r2SCAN run on lithium indium sulfide (space group Pm) finished: high-frequency dielectric constant ε_∞ = 4.69, lowest zone-center optical phonon frequency = 27 1/cm, highest Γ-point phonon frequency including LO–TO splitting = 446 1/cm
PBEsol run on TiF2 (space group Fm-3m) finished: high-frequency dielectric constant ε_∞ = 4.11, lowest zone-center optical phonon frequency = 311 1/cm, highest Γ-point phonon frequency including LO–TO splitting = 425 1/cm
r2SCAN run on (SeOCl₂)₂(Cl₂) (space group P-1) finished: high-frequency dielectric constant ε_∞ = 3.11
r2SCAN run on L-antimony(III) oxyfluoride finished: high-frequency dielectric constant ε_∞ = 3.86